single Pd adatom on freestanding graphene with a divacancy passivated by 4 H atoms, one per edge atom, at the highest point of the minimum-energy path through the sheet by r2SCAN+rVV10 → normal distance to the central plane of the 2D layer 0.75 Å, Bader partial charge of palladium 0.36 e, closest Pd–H distance 1.81 Å, closest Pd–C distance 2.03 Å, structural deformation energy of the sheet 1.86 eV
polar orthorhombic (Pca21) Hf0.5Zr0.5O2 with Y on 12.5% of the cation sites, Ce on 6.25% of the cation sites and compensating vacancies on 3.12% of the O sites, stress-free, one quasi-random Hf13Zr13Y4Ce2O62 cell, single domain, axis 1 the long one and 3 along the polarization as counted from fluorite by r2SCAN+rVV10 (remark: not checked against measurements; the polar phase is strongly distorted; a more distorted form of the stress-free polar phase is lower) → C$_{11}$ 348 GPa, C$_{22}$ 403 GPa, C$_{33}$ 396 GPa, C$_{23}$ 140 GPa, C$_{13}$ 118 GPa, C$_{12}$ 134 GPa
dissociation of adsorbed CH$_3$CHCH$_2$ into adsorbed CH$_2$CHCH$_2$ and an adsorbed H atom on Si-terminated IrSi(011) (axes b < a < c) by r2SCAN+rVV10//rev-vdW-DF2 (remark: the same calculation in rev-vdW-DF2 missed its lab check) → activation barrier relative to the adsorbed reactant 0.77 eV, apparent activation energy relative to the gas-phase reactant -0.67 eV
aqueous conversion of [Ru(HO2)(OH)(H2O)4]²⁺ (octahedral, triplet, ligand bound by 1 O, protonated at O) to [Ru(HO2)(OH)(H2O)4]²⁺ (octahedral, singlet, ligand bound by 1 O, protonated at O), ligand, in any protonation state: peroxide by r2SCAN-D4/SMD//B3LYP-D4 with no outer waters (remark: not checked against measurements) → Gibbs energy change under standard-state conditions at 25 °C 7.0 kJ mol⁻¹
the reaction Al(CH3)Cl* → Al(CH3)* + Cl* on Rh(111) by harmonic transition-state theory on optB88-vdW//rev-vdW-DF2 (remark: the same calculation in rev-vdW-DF2 missed its lab check on barriers; the saddle is mainly another motion than the bond's breaking) → lg(k$_{fwd}$/s⁻¹) at 200 °C 10.6, lg(k$_{fwd}$/s⁻¹) at 300 °C 10.9, lg(k$_{fwd}$/s⁻¹) at 400 °C 11.1, log₁₀(k_−1/s⁻¹), reverse step, per site with θ = 1 for each reacting adsorbate, T = 300 °C 10.2
zinc-blende Ge$_{0.5}$Si$_{0.5}$, Ni$_{\mathrm{Si}}$ defect by G0W0@r2SCAN + r2SCAN relaxation energies (remark: less sure for a partly filled d or f shell; a charge may not be stable; not converged with the cell's size; not checked against measurements) → trap level E$_t$ − E$_v$ (1−/2−) 1.20 eV
OH-terminated α-cristobalite SiO$_2$(101) with 4.9 single Si-OH groups per nm², band of the C-H stretch of CH bonded to two C and Hf (5 modes per cell) at the reacting site after the step O-H* + HfCp(NMe2)3 → O-Hf(C5H5)(NMe2)2* + HNMe2, cell covering 1.6 square nanometres by rev-vdW-DF2 (remark: the product may have lower forms) → bond length averaged over the stretching bonds 1.089 Å
reduced-density amorphous InGaZnO$_4$ (ρ = 4.75 g cm⁻³), O atom (bonded to 1 In, 1 Ga and 1 Zn at 1.84 to 2.12 Å), no defects, quench #4 by LAK on r2SCAN geometries (remark: such values missed their lab check; a learned potential made the glass) → C_Q (e²qQ/h) of ¹⁷O 4.01 MHz
amorphous mixed oxide of indium, gallium and zinc in the atomic proportions 2:1:1, Ga atom (bonded to 4 O; 3.89 Å from the defect) at an O vacancy holding one H (charge -1; as H on metal; the missing O was bonded to 1 In, 1 Ga and 1 Zn; nearest metals In at 2.2 Å, In at 2.6 Å, Ga at 3.3 Å, Zn at 3.6 Å and Ga at 3.8 Å) by LAK on r2SCAN geometries (remark: such values missed their lab check; a learned potential made the glass; it may ionize in a larger cell; metals trap two of the electrons, and in HSE06 such forms are almost never as stable as charge +1; includes a lasting rearrangement of the glass) → C_Q (e²qQ/h) of ⁷¹Ga -19.4 MHz
breakdown of CHCHCHC already adsorbed on ruthenium (0001) into CHCHC* and CH* by RPBE//rev-vdW-DF2 (remark: not checked against measurements) → reaction energy relative to isolated adsorbed species, without coadsorbate interactions 0.00 eV
one N atom replacing one O atom in amorphous Ga-Zn oxide (Ga:Zn atomic ratio 1:5), charge 0, with N bonded to Zn at 1.88 Å, Ga at 1.88 Å, Zn at 1.90 Å by r²SCAN (remark: a learned potential made the glass) → Bader charge on that N atom -1.14 e
α-Al$_2$O$_3$(0001) slab with a fluorinated surface holding 10.2 F per nm², ligand transfer F* + SiCl4 → Cl* + SiFCl3, which hands Cl to a top Al atom (originally bonded to 2 O and 2 F), simulation cell with a 1.37 nm² cross-section parallel to the surface by r2SCAN+rVV10 (remark: the starting site has a lower form) → Bader charge on the reacting Al atom in the transition state 2.59 e, Bader charge on the reacting F atom in the transition state -0.91 e, Bader charge on the reacting Si atom in the transition state 3.02 e, Bader charge on the reacting Cl atom in the transition state -0.75 e
amorphous Si3N4 with 4.3 NH2 and 4.3 NH per nm², reaction N-H* + HfCp2Me2 → N-Hf(C5H5)2Me* + CH4 (HfCp2Me2 = bis(cyclopentadienyl)dimethylhafnium) at a full inhibitor layer of butanal (bound by butanal → C4H8O*; 0.9 per nm²), 1.16 nm² cell, gas at 10 Pa by transition-state theory on rev-vdW-DF2//r2SCAN+rVV10 (remark: not checked against measurements; its edge-sharing tetrahedra may be unusually reactive; one patch of a glass that a learned potential made; the slab has a lower form; with estimated vibrations) → log10 of the net turnover frequency in s⁻¹ at 150 °C, neglecting competing reactions -4.8, log10 of the net turnover frequency in s⁻¹ at 250 °C, neglecting competing reactions -4.5, log10 of the net turnover frequency in s⁻¹ at 350 °C, neglecting competing reactions -4.2
pair of neutral C and Se atoms in vacuum, lowest-lying state found, measured from the free-atom dissociation limit by scalar-relativistic r2SCAN (remark: not checked against measurements) → interatomic potential energy U(r) at r = 0.4 Å 843.3 eV, interatomic potential energy U(r) at r = 0.45 Å 602.6 eV, interatomic potential energy U(r) at r = 0.5 Å 440.3 eV, interatomic potential energy U(r) at r = 0.6 Å 250.2 eV, interatomic potential energy U(r) at r = 0.7 Å 152.0 eV, interatomic potential energy U(r) at r = 0.8 Å 94.29 eV
the reaction Cu(iPr-amd)* → Cu* + iPr-amd* on Al-terminated θ-CuAl2(001), iPr-amd: N,N'-diisopropylacetamidinate by harmonic transition-state theory on RPBE//rev-vdW-DF2 (remark: the surface itself rearranges; the saddle has no imaginary mode on a rigid slab) → log₁₀(k_−1/s⁻¹), reverse step, per site with θ = 1 for each reacting adsorbate, T = 300 °C 6.1
Cu$_2$O(100) with 5.6 bridging OH/nm² (model of native copper oxide), reaction Zr(NMe2)4 → Zr(NMe2)3* + NMe2* (with further changes of bonds; Zr(NMe2)4 = tetrakis(dimethylamido)zirconium), cell footprint 1.43 nm² by HSE06-D3(BJ)//r2SCAN+rVV10 (remark: not checked against measurements; other bonds change too) → adsorbed-product state energy with respect to the isolated reactants (with annealing of the surface) -1.87 eV